Computed values

| Crystal | Symmetry | Case | Functional | Theoretical energy gap [eV] |
|---|---|---|---|---|
| C10H6S2 | P-1, triclinic | at 1.5 GPa | SCC-DFTB+LJ (tight binding) | 2.71 |